| Formula | Symmetry | System | Method | Remark | Result |
|---|---|---|---|---|---|
| Ag5Co6Ru3 | P3m1 | with the lattice vectors of Ru3Co6Cu5 | PBEsol | doubtful | average nearest-neighbor distance 2.423 Å; mean bond length between the Ag site and its 12 nearest neighbours 2.603 Å |
| VTaO5 | I4mm | with the lattice vectors of TaNbO5 | r²SCAN | - | average nearest-neighbor distance 1.868 Å; mean bond length between the V site and its 5 nearest neighbours 1.859 Å |